| Crystal | System | Functional | Remark | Result |
|---|---|---|---|---|
| bare Ru(0001) | reaction [C2H5O]* + Hf(NEtMe)4 → NEtMe* + [C2H5O]Hf(NEtMe)3 (Hf(NEtMe)4 = tetrakis(ethylmethylamido)hafnium) at a full inhibitor layer of ethanol (bound by EtOH → C2H5O* + ½ H2; 5.7 per nm²), 1.57 nm² cell | r2SCAN+rVV10 | not checked against measurements | reaction energy (from the separated reactants to the adsorbed products) -0.74 eV |
| Br-covered Cu(111) (4.6 Br atoms per nm² on the terrace) | etch step *CuBr + *Br → CuBr2(g) (the Cu is an adatom, and takes Br from the terrace), cell area 0.88 nm² | rev-vdW-DF2//r2SCAN+rVV10 | not checked against measurements; its electronic state is in doubt; the open-shell product is less sure | reaction energy (to the separated products) 2.53 eV; desorption energy of the gaseous product 2.89 eV; desorption energy of the gaseous product (from its lowest adsorbed form found) 3.05 eV |
| OH-terminated amorphous TiO2 (4.1 OH nm⁻²) | reaction [C4H9S]* + MoO2Cl2 → Cl* + [C4H9S]MoO2Cl at a full inhibitor layer of butanethiol (bound by BuSH + OH* → C4H9S* + H2O; 2.7 per nm²), supercell area of 1.46 nm² | HSE06-D3(BJ)//r2SCAN+rVV10 | not checked against measurements; one patch of a glass that a learned potential made | reaction energy (from the separated reactants to the separated products) 0.21 eV |
| bare Mo(110) | reaction triazole → C2H2N3* + H* (by C-H scission; triazole = 1,2,4-triazole), 1.12 nm² cell | rev-vdW-DF2//r2SCAN+rVV10 | not checked against measurements | reaction energy (from the separated reactants to the adsorbed products, with the surface annealed) -2.79 eV |
| cyclo[C(CHCH3)CCHCHCH]* → cyclo[C(CCH3)CCHCHCH]* + H* on Ni/Si-terminated NiSi(111) | - | optB88-vdW//rev-vdW-DF2 | not checked against measurements | reaction energy (each species adsorbed separately) 0.14 eV |
| OH-terminated amorphous HfO2 (6.7 OH nm⁻²) | reaction O-H* + HfCp(NMe2)3 → O-Hf(C5H5)(NMe2)2* + HNMe2 (HfCp(NMe2)3 = (cyclopentadienyl)tris(dimethylamido)hafnium) at a full inhibitor layer of aniline (bound by aniline + OH* → C6H6N* + H2O; 4.2 per nm²), supercell area of 1.19 nm² | optB88-vdW//r2SCAN+rVV10 | not checked against measurements; a spectator ligand has slipped on or left its metal; a surface atom is drawn up, over an unknown barrier; one patch of a glass that a learned potential made | reaction energy (from the separated reactants to the adsorbed products) 0.48 eV |
| breakdown of Sc(C2H5)Br2 already adsorbed on Al/Sc-terminated Al3Sc(111) into ScBr2* and C2H5* | - | optB88-vdW//rev-vdW-DF2 | this method puts whole depositions too far uphill | reaction energy (each species adsorbed separately) 0.17 eV |
| OH-terminated amorphous Al2O3 (7.2 OH nm⁻²) | reaction Mo(CO)6 → Mo(CO)5* + CO at a full inhibitor layer of (dimethylamino)dimethyl(octyl)silane (bound by SiMe2(nOct)(NMe2) + H* → SiC10H23* + C2H7N; 2.7 per nm²), less one molecule per cell,, supercell area of 1.11 nm² | rev-vdW-DF2//r2SCAN+rVV10 | not checked against measurements; one patch of a glass that a learned potential made; the slab has a lower form | reaction energy (from the separated reactants to the adsorbed products) 0.77 eV |
| dissociation of adsorbed SiCl2F2 into adsorbed SiCl2F and F on Si/Ti-terminated C54 TiSi2(131) (a < b < c setting) | - | rev-vdW-DF2 | not checked against measurements | reaction energy (each species adsorbed separately) -2.02 eV |
| splitting of adsorbed CN into adsorbed carbon and adsorbed N on Si-terminated NbSi2(10-12) | - | r2SCAN+rVV10//rev-vdW-DF2 | not checked against measurements; the surface itself rearranges | reaction energy (each species adsorbed separately) -0.48 eV |
| reaction CHCHCHCCCHO* + O* → CCHCHCCCHO* + OH* on the Rh(211) surface | - | RPBE//rev-vdW-DF2 | not checked against measurements | reaction energy (each species adsorbed separately) -0.53 eV |
| breakdown of RhCl(CO) already adsorbed on Al/Rh-terminated RhAl(110) into RhCl* and CO* | - | optB88-vdW//rev-vdW-DF2 | this method puts whole depositions too far uphill | reaction energy (each species adsorbed separately) 0.56 eV |
| decomposition SiH2Cl2* → SiHCl2* + H* over Si-terminated PtSi(011), indexed with b < a < c | - | optB88-vdW//rev-vdW-DF2 | not checked against measurements | reaction energy (each species adsorbed separately) -1.26 eV |
| bare W(110) surface | reaction HfCp(NMe2)3 → C11H22HfN3* + H* (by C-H scission; HfCp(NMe2)3 = (cyclopentadienyl)tris(dimethylamido)hafnium) at a full inhibitor layer of 1,3-dimethylimidazol-2-ylidene (bound by IMe → C5H7N2* + ½ H2; 3.4 per nm²), supercell area of 1.48 nm² | r2SCAN+rVV10 | not checked against measurements; a product has no bond to the surface, and might desorb | reaction energy (from the separated reactants to the adsorbed products) 0.07 eV |
| OH-terminated amorphous SiO2 (4.1 OH nm⁻²) | reaction [C4H10O2Si]H* + RuO4 → [C4H10O2Si]ORuO2(OH)* at a full inhibitor layer of butyltrihydroxysilane (bound by Si(nBu)(OH)3 + H* → SiC4H11O2* + H2O; 2.8 per nm²), less one molecule per cell,, supercell area of 1.45 nm² | r2SCAN+rVV10 | not checked against measurements; one patch of a glass that a learned potential made; the slab has a lower form | reaction energy (from the separated reactants to the adsorbed products) -1.53 eV |
| the reaction CH3NHC* → CH2NHC* + H* on Si-terminated CoSi2(111) | - | RPBE//rev-vdW-DF2 | not checked against measurements | reaction energy (each species adsorbed separately) 0.28 eV |
| the reaction SiHF3* → SiHF2* + F* on Si-terminated TaSi2(10-12) | - | r2SCAN+rVV10//rev-vdW-DF2 | not checked against measurements | reaction energy (each species adsorbed separately) -0.16 eV |
| elementary step AlH2Cl* + * → AlHCl* + H* on Ir(111) | - | rev-vdW-DF2 | this method puts whole depositions too far uphill; a bond is so stretched that an adsorbate may be little more than its pieces | reaction energy (each species adsorbed separately) 0.05 eV |
| the reaction Mo(NH2)* → Mo(NH)* + H* on Mo/N-terminated β-Mo2N(001) | - | r2SCAN+rVV10//rev-vdW-DF2 | this method puts whole depositions too far uphill; the program warned about an electronic state | reaction energy (each species adsorbed separately) 0.25 eV |
| SiI2CH3(ads) → CH3(ads) + SiI2(ads) on ZrSi2(021) (Si termination, axis order c < a < b) | - | optB88-vdW//rev-vdW-DF2 | not checked against measurements | reaction energy (each species adsorbed separately) -0.23 eV |
| Si(100)-(2×1) with two Cl per dimer, one on each dimer atom | reaction HfCl4 → HfCl4 (which only trades Cl with the surface, and is left with no bond to it), supercell area of 1.18 nm² | ωB97M-V//r2SCAN+rVV10 | not checked against measurements; a product has no bond to the surface, and might desorb | reaction energy (from the separated reactants to the adsorbed products) -0.37 eV |
| C2H5_ad → C2H4_ad + H_ad on the (010) facet of ScSi terminated by both Sc and Si (axis lengths c < a < b) | - | optB88-vdW//rev-vdW-DF2 | not checked against measurements | reaction energy (each species adsorbed separately) 0.36 eV |
| the reaction Al(N(CH3)2)2(Cp)* → Al(N(CH3)2)(Cp)* + N(CH3)2* on Al-terminated Al3Ti(110) | - | rev-vdW-DF2 | this method puts whole depositions too far uphill | reaction energy (each species adsorbed separately) -0.43 eV |
| elementary step SiHCl2* + * → SiCl2* + H* on Ni(111) | - | optB88-vdW//rev-vdW-DF2 | not checked against measurements | reaction energy (each species adsorbed separately) -0.61 eV |